Calculated properties

GaZn₂Nb [P4/mmm] by r²SCAN -> unscreened intraband plasma energy 4.99 eV, smallest principal Drude plasma energy ħω_p 4.84 eV, lowest plasmon energy 15.97 eV, total solar absorptance of an opaque surface 52 %, visible transmittance T_vis at a film thickness of 10 nm 27 %, width of the hyperbolic region 0.00 eV
SnAgSe₂ [P4/mmm] by r²SCAN -> unscreened intraband plasma energy 5.09 eV, smallest principal Drude plasma energy ħω_p 4.56 eV, lowest plasmon energy 1.89 eV, transparency window width above the plasmon energy 0.00 eV, total solar absorptance of an opaque surface 46 %, visible transmittance T_vis at a film thickness of 10 nm 33 %
Ir₄TiY₂Ge₃ [P4̄m2] by r²SCAN -> unscreened intraband plasma energy 2.82 eV, smallest principal Drude plasma energy ħω_p 1.91 eV, lowest plasmon energy 17.83 eV, total solar absorptance of an opaque surface 51 %, visible transmittance T_vis at a film thickness of 10 nm 26 %, width of the hyperbolic region 0.00 eV
Sr6IrAu [C2/m] by r²SCAN+rVV10 -> unscreened intraband plasma energy 2.55 eV, smallest principal Drude plasma energy ħω_p 2.42 eV, lowest plasmon energy 4.83 eV, transparency window width above the plasmon energy 0.00 eV, plasmonic figure of merit −ε′/ε″ at 633 nm 0.59, total solar absorptance of an opaque surface 43 %
Ni₄MgLa₂Si₃ [P4̄m2] by r²SCAN -> unscreened intraband plasma energy 3.75 eV, smallest principal Drude plasma energy ħω_p 2.59 eV, lowest plasmon energy 14.66 eV, plasmonic figure of merit −ε′/ε″ at 633 nm 0.00, total solar absorptance of an opaque surface 43 %, visible transmittance T_vis at a film thickness of 10 nm 30 %
RhScCa [P4/nmm] by r²SCAN -> unscreened intraband plasma energy 2.63 eV, smallest principal Drude plasma energy ħω_p 2.47 eV, lowest plasmon energy 10.25 eV, plasmonic figure of merit −ε′/ε″ at 633 nm 0.39, total solar absorptance of an opaque surface 45 %, visible transmittance T_vis at a film thickness of 10 nm 42 %
Fe₂LaGeSi [I4mm] by r²SCAN -> unscreened intraband plasma energy 3.54 eV, smallest principal Drude plasma energy ħω_p 3.35 eV, lowest plasmon energy 15.17 eV, total solar absorptance of an opaque surface 49 %, visible transmittance T_vis at a film thickness of 10 nm 30 %, width of the hyperbolic region 0.00 eV
LaY2Pt9 [R-3m] by r²SCAN -> unscreened intraband plasma energy 3.13 eV, smallest principal Drude plasma energy ħω_p 2.60 eV, plasmonic figure of merit −ε′/ε″ at 633 nm 0.10, total solar absorptance of an opaque surface 37 %, visible transmittance T_vis at a film thickness of 10 nm 17 %, width of the hyperbolic region 0.00 eV